When Al(C2H5)3I* splitting into Al(C2H5)2I* and C2H5* on the (110) facet of D0₂₃-ZrAl3, Al-terminated is calculated with RPBE//rev-vdW-DF2 (remark: an earlier saddle may be higher; a reactant or product has no intact minimum), the reaction barrier measured from the adsorbed reactant is 0.42 eV. We ran rev-vdW-DF2 on H2O* → OH* + H* on EtCp-precovered Ir(111) (1.9 EtCp/nm²) (1.61 nm² cell) (remark: this method missed its lab check on clean surfaces' barriers) and found that its reaction barrier measured from the adsorbed reactant is 0.71 eV, its reverse activation barrier from the separately adsorbed products is 0.43 eV and its apparent activation barrier, referenced to the gas-phase reactant is 0.22 eV. When HN(CH3)2(ads) → N(CH3)2(ads) + H(ads) on RuAl(110) with mixed Al/Ru termination is calculated with RPBE//rev-vdW-DF2, the reaction barrier measured from the adsorbed reactant is 1.12 eV and the apparent activation barrier, referenced to the gas-phase reactant is 0.66 eV. We ran r2SCAN+rVV10//rev-vdW-DF2 on the reaction CH3CH2OH* → CH3CHOH* + H* on Ru(0001) precovered with 2.9 tmm per nm² (1.02 nm² cell, tmm: trimethylenemethane) (remark: the same calculation in rev-vdW-DF2 missed its lab check on clean surfaces' barriers) and found that its reaction barrier measured from the adsorbed reactant is 1.13 eV, its reverse activation barrier from the separately adsorbed products is 0.90 eV and its apparent activation barrier, referenced to the gas-phase reactant is 0.76 eV. We ran rev-vdW-DF2 on the reaction Sc(Me-amd)Cp2* → ScCp2* + Me-amd* on Sc/Si-terminated ScSi(010) (axes c < a < b) (Me-amd: N,N'-dimethylacetamidinate) (remark: this method missed its lab check; an adsorbate's ring lies on the surface, and has nearly left its metal) and found that its reaction barrier measured from the adsorbed reactant is 0.87 eV. We ran optB88-vdW//rev-vdW-DF2 on SiCl4* → SiCl3* + Cl* on the Si-terminated CoSi2(111) surface with 1.8 PF3/nm² preadsorbed (1.12 nm² cell) (remark: the same calculation in rev-vdW-DF2 missed its lab check on clean surfaces' barriers) and found that its reaction barrier measured from the adsorbed reactant is 1.32 eV, its apparent activation barrier, referenced to the gas-phase reactant is 0.68 eV and its transition-state destabilisation relative to the clean surface, both energies referenced to the gas (positive = less stable) is 0.05 eV. When the reaction Mo((CH3)3CN)2(N(CH3)2)2* → Mo((CH3)3CN)2(CH3NCH2)(N(CH3)2)* + H* on Si-terminated tetragonal MoSi2(112) precovered with 1.8 (CH3)3CN per nm² (1.65 nm² cell) is calculated with r2SCAN+rVV10//rev-vdW-DF2 (remark: the same calculation in rev-vdW-DF2 missed its lab check on clean surfaces' barriers; the surface itself rearranges; the barrier may be far too high, as the path may not begin at the reactant's lowest pose; only an estimate, as no saddle converged), the reaction barrier measured from the adsorbed reactant is 0.92 eV. We ran r2SCAN+rVV10//rev-vdW-DF2 on the surface reaction Rh(CH2CHCH2)3_ads → Rh(CH2CHCH2)2(CH2CHCH)_ads + H_ads on Rh(111) with 12.7 × 10¹⁴ cm⁻² of preadsorbed H (1.57 nm² cell) (remark: the same calculation in rev-vdW-DF2 missed its lab check on clean surfaces' barriers; an adsorbed state may be short-lived; the slab's lower magnetic state isn't used) and found that its reaction barrier measured from the adsorbed reactant is 0.64 eV. When the reaction Ni(Me-amd)2* → Ni(CH3NC(CH3)NCH2)(Me-amd)* + H* on Al/Ni-terminated NiAl(110) precovered with 21.9 Ni per nm² (1.64 nm² cell, Me-amd: N,N'-dimethylacetamidinate) is calculated with r2SCAN+rVV10//rev-vdW-DF2 (remark: the same calculation in rev-vdW-DF2 missed its lab check on clean surfaces' barriers; the surface itself rearranges; may include the slab's own magnetism; the program warned about an electronic state), the reaction barrier measured from the adsorbed reactant is 0.55 eV. We ran r2SCAN+rVV10//rev-vdW-DF2 on the reaction SiI3N(C(CH3)(NCH(CH3)2))(CH(CH3)2)* → SiI2N(C(CH3)(NCH(CH3)2))(CH(CH3)2)* + I* on Ni/Si-terminated NiSi(010) (axes b < a < c) (remark: the same calculation in rev-vdW-DF2 missed its lab check; the surface itself rearranges; a lower, chelated state may have been missed) and found that its reaction barrier measured from the adsorbed reactant is 0.15 eV. When the reaction Al(Me-amd)(C2H5)* → Al(C2H5)* + Me-amd* on Al/Cu-terminated θ-CuAl2(101) (Me-amd: N,N'-dimethylacetamidinate) is calculated with r2SCAN+rVV10//rev-vdW-DF2 (remark: the same calculation in rev-vdW-DF2 missed its lab check; DFT didn't follow the whole path), the reaction barrier measured from the adsorbed reactant is 0.76 eV. When decomposition of adsorbed Ti(CH2)Cl3 to adsorbed TiCl3 and adsorbed CH2 on Si/Ti-terminated Ti5Si3(0001) is calculated with rev-vdW-DF2 (remark: this method missed its lab check; the program warned about an electronic state), the reaction barrier measured from the adsorbed reactant is 0.14 eV.